rev-vdW-DF2 gives Ru(cyclo-CCHCHCHCHCH)* → Ru* + cyclo-CCHCHCHCHCH* on Ru(10-15) (remark: this method puts whole depositions too far uphill) a reaction energy (each species adsorbed separately) of -0.08 eV. r2SCAN+rVV10 predicts that the reaction Ru(EtCp)2 → C14H17Ru* + H* (by C-H scission; Ru(EtCp)2 = bis(ethylcyclopentadienyl)ruthenium) at a full inhibitor layer of HCOOH (bound by HCOOH → CHO2* + ½ H2; 6.7 per nm²), less one molecule per cell, on Cu (111), bare (in-plane cell area 1.48 nm²) (remark: not checked against measurements) has a reaction energy (from the separated reactants to the adsorbed products) of 0.40 eV. optB88-vdW//rev-vdW-DF2 gives the surface reaction AlH(CH3)2Br_ads → AlH(CH3)Br_ads + CH3_ads on Al3Ti(110), Al termination (remark: this method puts whole depositions too far uphill) a reaction energy (each species adsorbed separately) of -0.09 eV. r2SCAN+rVV10 gives the reaction O-H* + SiMe3(NMe2) → O-SiMe3* + HNMe2 (SiMe3(NMe2) = (dimethylamino)trimethylsilane) on Cu2O(100) model of the Cu native oxide, with 5.6 bridging OH sites per nm² (in-plane cell area 1.43 nm²) (remark: not checked against measurements) a reaction energy (from the separated reactants to the adsorbed products) of -1.77 eV, a reaction energy (from the separated reactants to the separated products) of -1.06 eV and a desorption energy of the gaseous product of 0.71 eV. r2SCAN+rVV10 predicts that the reaction Mo(NtBu)2(NMe2)2 → Mo(NtBu)2(NMe2)* + NMe2* (Mo(NtBu)2(NMe2)2 = bis(tert-butylimido)bis(dimethylamido)molybdenum) on bare TiN(100) surface (in-plane cell area 1.78 nm²) (remark: not checked against measurements) has a reaction energy (from the separated reactants to the adsorbed products) of -4.17 eV. RPBE//rev-vdW-DF2 predicts that AlH(CH3)2Cl_ad → AlH(CH3)2_ad + Cl_ad on Al-terminated γ-TiAl (110) (remark: this method puts whole depositions too far uphill; a bond is so stretched that an adsorbate may be little more than its pieces) has a reaction energy (each species adsorbed separately) of 0.04 eV. rev-vdW-DF2 predicts that the elementary step PH2* → PH* + H* at the Ni/Si-terminated (111) surface of NiSi (remark: not checked against measurements) has a reaction energy (each species adsorbed separately) of -0.53 eV. optB88-vdW//rev-vdW-DF2 gives the formation of surface-bound CHCHCHCHCCH from adsorbed cyclo[C(CH)CHCHCHCH] on the Si termination of PtSi(011) (lattice constants b < a < c) (remark: not checked against measurements) a reaction energy (each species adsorbed separately) of 0.34 eV. ωB97M-V//r2SCAN+rVV10 predicts that the reaction O-H* + MoO2Cl2 → O-MoO2Cl* + HCl at a full inhibitor layer of butylphosphonic acid (bound by BuPO3H2 + OH* → PC4H10O3* + H2O; 5.4 per nm²), less one molecule per cell, on amorphous Al2O3 surface with an OH density of 7.2 nm⁻² (in-plane cell area 1.11 nm²) (remark: not checked against measurements; one patch of a glass that a learned potential made; the reference layer relaxed to a lower form; the slab has a lower form) has a reaction energy (from the separated reactants to the adsorbed products) of -0.53 eV and a reaction energy (from the separated reactants to the separated products) of -0.97 eV. optB88-vdW//rev-vdW-DF2 gives the dissociation of adsorbed CCCHCHCC into adsorbed CCCHCCC and H on Mo(321) (remark: not checked against measurements) a reaction energy (each species adsorbed separately) of 0.10 eV. r2SCAN+rVV10//rev-vdW-DF2 predicts that SiH2SiH2(ads) → 2 SiH2(ads) on TaSi2(10-12) with Si termination (remark: not checked against measurements; an adsorbate has partly split) has a reaction energy (each species adsorbed separately) of -0.20 eV. PBE0-D3(BJ) on r2SCAN+rVV10 geometries gives the reaction Si-O + HF → Si-F + H-O of one molecule with one Si-O bond in borosilicate glass with an atomic ratio B:Si = 4:15 (modeled as Si30B8O72) (single typical site: bond length 1.61 Å, Si under attack with 4 O neighbors, departing O with 2 Si neighbors and a bond angle of 148°) (remark: the same calculation in r2SCAN+rVV10 missed its lab check on reaction energies; the glass is a bond-switching model) a reaction energy (from the free gas and the empty glass, negative if favourable) of 0.42 eV. r2SCAN+rVV10//rev-vdW-DF2 gives the reaction SiBrCl* → SiCl* + Br* on Si-terminated tetragonal WSi2(112) (remark: not checked against measurements) a reaction energy (each species adsorbed separately) of -0.31 eV. ωB97M-V//r2SCAN+rVV10 predicts that the reaction Cl* + H* → HCl(g) (recombinative desorption) at two top atoms that surface each other across a trough (Ga-Cl and N-H) on otherwise clean GaN(10-10) surface (in-plane supercell area 1.32 nm²) (remark: not checked against measurements) has a reaction energy (to the separated products) of 2.91 eV. rev-vdW-DF2 predicts that the elementary step CH3CHCHC* → CH2CHCHC* + H* at the Al/Rh-terminated (110) surface of RhAl (remark: not checked against measurements) has a reaction energy (each species adsorbed separately) of 0.03 eV. optB88-vdW//rev-vdW-DF2 gives SiF3(ads) → SiF2(ads) + F(ads) on Ni-terminated δ-Ni2Si(100) (axes b < a < c) (remark: not checked against measurements) a reaction energy (each species adsorbed separately) of 0.64 eV. r2SCAN+rVV10//rev-vdW-DF2 gives SiH4* + F* → SiH3* + HF* on the Si-terminated IrSi(011) surface (b < a < c) (remark: not checked against measurements) a reaction energy (each species adsorbed separately) of 0.04 eV. rev-vdW-DF2 predicts that the reaction HiPr-amd* → iPr-amd* + H* on Si-terminated CoSi2(111) (HiPr-amd: N,N'-diisopropylacetamidine, iPr-amd: N,N'-diisopropylacetamidinate) (remark: not checked against measurements) has a reaction energy (each species adsorbed separately) of -0.23 eV. RPBE//rev-vdW-DF2 predicts that cyclo[CH(O)CHCH2CHCHCH]* + * → cyclo[CCH(O)CHCHCHCH2]* + H* over Rh(211) (remark: not checked against measurements) has a reaction energy (each species adsorbed separately) of 0.27 eV. RPBE//rev-vdW-DF2 gives the reaction Al(CH3)2Cl* → Al(CH3)2* + Cl* on Al/Ni-terminated NiAl(110) (remark: this method puts whole depositions too far uphill) a reaction energy (each species adsorbed separately) of 0.25 eV. rev-vdW-DF2 predicts that CH2C(CH)CH2(ad) → CH2C(C)CH2(ad) + H(ad) on β-Mo2N(001) (Mo/N-terminated) (remark: not checked against measurements; the program warned about an electronic state) has a reaction energy (each species adsorbed separately) of -0.18 eV. rev-vdW-DF2//r2SCAN+rVV10 gives the reaction O-H* + Si2H6 → O-SiH2(SiH3)* + H2 on a-Si2N2O with NH2, OH and NH surface densities of 1.7, 3.4 and 3.4 nm⁻² (in-plane cell area 1.18 nm²) (remark: not checked against measurements; its edge-sharing tetrahedra may be unusually reactive; one patch of a glass that a learned potential made; the slab has a lower form) a reaction energy (from the separated reactants to the adsorbed products) of -0.90 eV and a reaction energy (from the separated reactants to the separated products) of -0.97 eV. RPBE//r2SCAN+rVV10 gives the reaction P (adatom) + As (top layer) → P (top layer) + As (adatom) (an adatom's exchange into the top layer) on clean Si(001)-(2×1) surface with As as the topmost atomic layer (in-plane supercell area 2.36 nm²) (remark: not checked against measurements) a reaction energy of 0.63 eV and a reaction energy (to the product, at the best site found) of -0.29 eV. rev-vdW-DF2//r2SCAN+rVV10 predicts that the reaction O-H* + Hf(NMe2)4 → O-Hf(NMe2)3* + HNMe2 (Hf(NMe2)4 = tetrakis(dimethylamido)hafnium) at a full inhibitor layer of (dimethylamino)trimethylsilane (bound by SiMe3(NMe2) + H* → SiC3H9* + C2H7N; 2.7 per nm²) on amorphous MoO3 with 4.1 OH/nm² (model of the native oxide on Mo) (in-plane cell area 1.46 nm²) (remark: not checked against measurements; a surface atom is drawn up, over an unknown barrier; may be too low, as electrons probably enter the slab's coarsely sampled conduction band; one patch of a glass that a learned potential made) has a reaction energy (from the separated reactants to the adsorbed products) of -1.40 eV and a reaction energy (from the separated reactants to the separated products) of -0.64 eV.